Calculated properties

Calculations on a surface O atom (bonded to 3 Mo, and to Hf of the adsorbate; 0.3 Å above the adsorbate-free surface's top heavy atom) beside reacted Hf(MeCp)2Me(OMe) (split into C13H17HfO (on Mo and O) and CH3 (on Mo)) on Mo(110) surface with a 1/2 ML (2×1) oxygen overlayer in threefold sites (adsorbed at a surface density of 0.55 × 10¹⁴ per cm²) with r2SCAN+rVV10 (remark: other products may be lower) yield a shortest O–Mo bond length of 2.17 angstrom, a d_max(O–Mo) of 2.22 angstrom and a substrate–adsorbate bond distance d(O–Hf) of 2.10 angstrom.